Calculated properties

lead phosphide Pb3P4 (P-43m)
functional: GGA-PBEsol
longitudinal speed of sound in a polycrystal: 2.525 km/s
transverse speed of sound in a polycrystal: 1.576 km/s
elastic Debye temperature: 175.2 K